Simulation summary

We ran r2SCAN meta-GGA on orthorhombic CoO4V (space group Cmmm) (under biaxial strain of +1% in the (100) plane) and found that its electronic DOS in a window of about ±0.2 eV centered on the Fermi energy is 0.363 states/eV per atom, its strain energy is 3.322 meV/atom and its mean in-plane stress σ∥ (positive = tensile) is 6.103 GPa.
When Ta5AgIn4 (space group P4/mmm) is calculated with DFT-LDA, the electronic DOS in a window of about ±0.2 eV centered on the Fermi energy is 0.587 states/eV per atom.